DFT results

According to r²SCAN+U, orthorhombic copper manganese oxide Cu3MnO6 (#65) has an average Bader volume of Cu of 8.5 Å3, an average Bader volume of Mn of 8.2 Å3 and an average Bader volume of O of 10.9 Å3. At the r²SCAN level, tetragonal NaMgAsO4 (#82) shows a volume per atom of 15.1 A^3/atom.